{"compound": "monoclinic Pd₆B", "space_group": "C2/c", "method": "r2SCAN", "mean Bader atomic volume of palladium [Å³]": 15.5, "mean Bader atomic volume of boron [Å³]": 5.3}
{"compound": "monoclinic MoBaO₄Cl", "space_group": "C2/m", "method": "r2SCAN+rVV10", "effective mass of electrons at an angle of 3° to the crystallographic c axis [m_0]": 6.2, "m_e* along b [m_0]": 34}